Within PBEsol, a neutral Va_Ba center (site 1 of 3) in Ba3HfTi2O9 in Cm, No. 8 (30-atom cell) (remark: doubtful) is found to have a net magnetic moment of the simulation cell (spin only) of 0.404 μB and a largest single-site spin moment (m_max) of 0.059 μB.
A neutral Va_Ag center in laffittite (AgHgAsS3) (36-atom cell) was studied in PBE, where its net magnetic moment of the simulation cell (spin only) equals 0.988 μB and its largest single-site spin moment (m_max) equals 0.192 μB.